Compound, Symmetry, Case, Theory, Result
Al₃Sc, Pm3̄m, "randomly distributed Al vacancies, defect-to-lattice-site ratio 12.0:100, corresponding to 16% of the aluminum positions", PBEsol, "root-mean-square displacement of atoms from their ideal lattice positions 0.07 Å; largest principal strain against the perfect crystal at equal volume (in any cell, uncertain by up to 2 points) 0.6 %"
Al₃Lu, Pm3̄m, "site-exchange disorder, degree of long-range order η = 0.74, 1 for perfect order, 0 for a random alloy", PBEsol, "root-mean-square displacement of atoms from their ideal lattice positions 0.20 Å; largest principal strain against the perfect crystal at equal volume (in any cell, uncertain by up to 2 points) 0.9 %"
TiSi₂, Fddd, "random distribution of interstitial hydrogen, defect-to-lattice-site ratio 6.2:100", PBEsol, "root-mean-square displacement of atoms from their ideal lattice positions 0.06 Å; largest principal strain against the perfect crystal at equal volume (in any cell, uncertain by up to 2 points) 0.3 %; average CN (interstitial–Si) 1.9; average CN (interstitial–Ti) 2"
Os2Al3, I4/mmm, "randomly placed Al atoms on Os sites, 6.0 per 100 lattice sites, or 15% of the Os sites", PBEsol, "root-mean-square displacement of atoms from their ideal lattice positions 0.12 Å; largest principal strain against the perfect crystal at equal volume (in any cell, uncertain by up to 2 points) 0.3 %"
TiSi, Pnma, "randomly placed Si atoms on Ti sites, 3.1 per 100 lattice sites, or 6% of the Ti sites", PBEsol, "root-mean-square displacement of atoms from their ideal lattice positions 0.12 Å; largest principal strain against the perfect crystal at equal volume (in any cell, uncertain by up to 2 points) 0.9 %"
Ir, Fm3̄m, "Al randomly substituted for Ir, defect-to-lattice-site ratio 12.0:100", PBEsol, "root-mean-square displacement of atoms from their ideal lattice positions 0.04 Å; largest principal strain against the perfect crystal at equal volume (in any cell, uncertain by up to 2 points) 0.2 %"
Ti, P6₃/mmc, "P randomly substituted for Ti, defect-to-lattice-site ratio 3.1:100", PBEsol, "root-mean-square displacement of atoms from their ideal lattice positions 0.10 Å; largest principal strain against the perfect crystal at equal volume (in any cell, uncertain by up to 2 points) 0.6 %"
TiAl, P4/mmm, "randomly placed Ti atoms on Al sites, 2.9 per 100 lattice sites, or 6% of the Al sites", PBEsol, "root-mean-square displacement of atoms from their ideal lattice positions 0.03 Å; largest principal strain against the perfect crystal at equal volume (in any cell, uncertain by up to 2 points) 1.4 %"